Calculated properties

Compound; System; Functional; Remark; Result
amorphous HfO₂ surface with an OH density of 6.7 nm⁻²; "reaction O-H* + Hf(NMe2)4 → O-Hf(NMe2)3* + HNMe2 (Hf(NMe2)4 = tetrakis(dimethylamido)hafnium) at a full inhibitor layer of (dimethylamino)dimethyl(3,3,3-trifluoropropyl)silane (bound by SiMe2(C2H4CF3)(NMe2) + H* → SiC5H10F3* + C2H7N; 1.7 per nm²), in-plane cell area 1.19 nm²"; ωB97M-V//r²SCAN+rVV10; "not checked against measurements; a surface atom is drawn up, over an unknown barrier; one patch of a glass that a learned potential made; the top may be a constrained point on the way into the layer"; "transition-state energy (relative to the separated reactants) 0.19 eV; shift of the transition-state energy by the inhibitor (inhibited less uninhibited surface, each at its best site) 2.32 eV"
bare Ru(0001); "reaction C3H4F3S* → C3H3F3 + SH* at a full inhibitor layer of CF3C2H4SH (bound by CF3C2H4SH → C3H4SF3* + ½ H2; 5.7 per nm²), 1.57 nm² cell"; RPBE//r²SCAN+rVV10; r2SCAN+rVV10 missed its lab check on layers' densities and losses; "activation barrier 2.16 eV; reaction energy (to the adsorbed products) 0.64 eV; reaction energy (to the separated products) 0.15 eV; desorption energy of the gaseous product -0.49 eV"
amorphous SiO₂ surface with an OH density of 4.1 nm⁻²; "reaction O-[C3H9Si]* + Ta(NtBu)(NMe2)3 → O-Ta(NtBu)(NMe2)2* + [C3H9Si]NMe2 (Ta(NtBu)(NMe2)3 = (tert-butylimido)tris(dimethylamido)tantalum) at a full inhibitor layer of (dimethylamino)trimethylsilane (bound by SiMe3(NMe2) + H* → SiC3H9* + C2H7N; 2.8 per nm²), in-plane cell area 1.45 nm²"; r²SCAN+rVV10; "not checked against measurements; one patch of a glass that a learned potential made; the slab has a lower form"; "reaction energy (from the separated reactants to the adsorbed products) 0.50 eV; reaction energy (from the separated reactants to the separated products) -0.11 eV"
bare W(110); "reaction MoCl5 → MoCl4* + Cl* at a full inhibitor layer of FC6H4NH2 (bound by FC6H4NH2 → C6H5NF* + ½ H2; 2.7 per nm²), less one molecule per cell,, 1.48 nm² cell, gas at 10 Pa"; transition-state theory on optB88-vdW//r²SCAN+rVV10; "not checked against measurements; the inhibitors move aside, over an unknown barrier; with estimated vibrations"; "Arrhenius activation energy of the reaction from the adsorbed state (400 °C) 0.29 eV; log10 of the rate constant of the reaction from the adsorbed state in s⁻¹ (400 °C) 11.0; log10 of the reverse rate constant in s⁻¹ (400 °C) 2.9; log10 of the reaction probability per collision (400 °C) 0.0"
TiN(100) (clean surface); "reaction RuCpEt(CO)2 → Ru(C5H5)Et(CO)* + CO* (RuCpEt(CO)2 = dicarbonyl(cyclopentadienyl)(ethyl)ruthenium) at a full inhibitor layer of acetylacetone (enol) (bound by Hacac → C5H7O2* + ½ H2; 3.4 per nm²), less one molecule per cell,, in-plane cell area 1.78 nm²"; r²SCAN+rVV10; an unconfirmed saddle; "reacting Ru-C distance at the transition state 2.57 Å; reacting C-Ti distance at the transition state 2.25 Å"
bare Cu(111); "(cyclopentadienyl)trimethoxohafnium adsorbed on a full inhibitor layer of aniline (bound by aniline → C6H6N* + ½ H2; 5.4 per nm²), 1.48 nm² cell, gas at 10 Pa"; transition-state theory on r²SCAN+rVV10; "not checked against measurements; with estimated vibrations"; log10 of the equilibrium fractional coverage by the intact molecule, ignoring reactions (250 °C) -10.2
amorphous Al2O3 with 7.2 OH per nm²; "reaction O-[C3H9Si]* + InCp → O-In* + [C3H9Si]C5H5 (InCp = (cyclopentadienyl)indium) at a full inhibitor layer of (dimethylamino)trimethylsilane (bound by SiMe3(NMe2) + H* → SiC3H9* + C2H7N; 2.7 per nm²), 1.11 nm² cell, gas at 10 Pa"; transition-state theory on HSE06-D3(BJ)//r²SCAN+rVV10; "not checked against measurements; an unconfirmed saddle; one patch of a glass that a learned potential made; the slab has a lower form; with estimated vibrations"; "log10 of the net rate per site in s⁻¹, ignoring competing reactions (150 °C) -22.6; log10 of the net rate per site in s⁻¹, ignoring competing reactions (250 °C) -18.2; log10 of the net rate per site in s⁻¹, ignoring competing reactions (350 °C) -15.2"
bare Mo(110); "reaction Mo(CO)6 → Mo(CO)5* + CO* at a full inhibitor layer of acetic acid (bound by AcOH → C2H3O* + O* + ½ H2; 3.9 per nm²), 1.54 nm² cell, gas at 10 Pa"; transition-state theory on optB88-vdW//r²SCAN+rVV10; "not checked against measurements; from a constrained structure, not a true saddle; other bonds change too; with estimated vibrations"; log10 of the rate constant of the reaction from the adsorbed state in s⁻¹ (250 °C) -3.2
clean c-TaN(100), distorted; "reaction [C6H6N]* + Ta(NMe2)5 → NMe2* + [C6H6N]Ta(NMe2)4* (Ta(NMe2)5 = pentakis(dimethylamido)tantalum) at a full inhibitor layer of aniline (bound by aniline → C6H6N* + ½ H2; 3.9 per nm²), A = 1.54 nm², P = 10 Pa"; transition-state theory on r²SCAN+rVV10; "not checked against measurements; from a constrained structure, not a true saddle; its electronic state is in doubt; the final products' energy is unknown; the ideal slab's distortion is peculiar to this cell; with estimated vibrations"; "log10 of the net rate per site in s⁻¹, ignoring competing reactions (150 °C) -89.0; log10 of the net rate per site in s⁻¹, ignoring competing reactions (250 °C) -73.1; log10 of the net rate per site in s⁻¹, ignoring competing reactions (350 °C) -62.2"